First-principles data

Q: What does transition-state theory on optB88-vdW//r2SCAN+rVV10 give for the reaction [C6H6N]* + AlHMe2 → Me* + [C6H6N]AlHMe* (AlHMe2 = hydridodimethylaluminium) at a full inhibitor layer of aniline (bound by aniline → C6H6N* + ½ H2; 4.5 per nm²), less one molecule per cell, on clean TiN (100) facet (1.78 nm² periodic slab, gas held at 10 Pa) (remark: not checked against measurements; a lower path may exist; from a constrained structure, not a true saddle; in the adsorbed product the ligand only bridges to the surface; its electronic state is in doubt; the product can fall back, so it assumes a further step that takes 1 s; the top may be a constrained point on the way into the layer; the top of the way in, as none of the reaction's own was located; with estimated vibrations)?
A: The log10 of the net turnover frequency in s⁻¹ at 150 °C, neglecting competing reactions is -7.6, the log10 of the net turnover frequency in s⁻¹ at 250 °C, neglecting competing reactions is -6.2 and the log10 of the net turnover frequency in s⁻¹ at 350 °C, neglecting competing reactions is -5.8.

Q: What does transition-state theory on r2SCAN+rVV10 give for H2 adsorbed on a full inhibitor layer of aniline (bound by aniline → C6H6N* + H*; 1.4 per nm²) on dried amorphous SiO2, with strained, exposed Si and 1.4 free OH per nm² (1.45 nm² cell, gas at 10 Pa) (remark: this method missed its lab check on layers' densities and losses; one patch of a glass that a learned potential made; the slab has a lower form)?
A: The log10(equilibrium coverage) of the molecularly adsorbed species at 250 °C, as a fraction of sites and with reactions neglected is -8.1.

Task: estimate the transition-state theory on optB88-vdW//r2SCAN+rVV10 result for the reaction HfCl4 → HfCl3* + Cl* at a full inhibitor layer of benzoic acid (bound by PhCOOH + OH* → C7H5O2* + H2O; 5.0 per nm²) on a-HfO2 (6.7 OH/nm²) (1.19 nm² periodic slab, gas held at 10 Pa) (remark: not checked against measurements; a higher saddle may lie on the way; one patch of a glass that a learned potential made; with estimated vibrations).
Answer: Arrhenius activation energy referenced to the adsorbed state at 250 °C 2.90 eV, log10 of the rate constant from the adsorbed state in s⁻¹ at 250 °C -17.0, log kb (base 10, backward reaction, s⁻¹) at 250 °C 10.6 and log10(forward TOF / s⁻¹) at 250 °C, without the back reaction -25.0

Task: estimate the transition-state theory on optB88-vdW//r2SCAN+rVV10 result for bis(ethylcyclopentadienyl)ruthenium adsorbed on a full inhibitor layer of (dimethylamino)dimethyl(3,3,3-trifluoropropyl)silane (bound by SiMe2(C2H4CF3)(NMe2) → SiC7H15NF3* + ½ H2; 1.9 per nm²), less one molecule per cell, on Ru(0001) (clean surface) (1.57 nm² surface unit cell) (remark: not checked against measurements; with estimated vibrations).
Answer: Arrhenius activation energy of molecular desorption at 250 °C 1.83 eV, base-10 logarithm of the rate constant for desorption of the intact molecule in s⁻¹ at 150 °C -3.4, base-10 logarithm of the rate constant for desorption of the intact molecule in s⁻¹ at 250 °C 0.8 and base-10 logarithm of the rate constant for desorption of the intact molecule in s⁻¹ at 350 °C 3.6

Task: estimate the r2SCAN+rVV10 result for the reaction Hf(NO3)4 → HfN4O12* (with its ring open) at a full inhibitor layer of aniline (bound by aniline → C6H6N* + ½ H2; 2.7 per nm²) on W(110) (clean surface) (1.48 nm² surface unit cell) (remark: not checked against measurements; from a constrained structure, not a true saddle; the inhibitors move aside, over an unknown barrier).
Answer: transition-state energy referenced to the reactants at infinite separation -2.75 eV

Task: estimate the transition-state theory on rev-vdW-DF2//r2SCAN+rVV10 result for bis(acetylacetonato)dicarbonylruthenium adsorbed on a full inhibitor layer of butanethiol (bound by BuSH → C4H9S* + ½ H2; 6.1 per nm²) on Cu(111) (clean surface) (1.48 nm² periodic slab, gas held at 10 Pa) (remark: not checked against measurements; with estimated vibrations).
Answer: log10(equilibrium coverage) of the molecularly adsorbed species at 250 °C, as a fraction of sites and with reactions neglected -12.2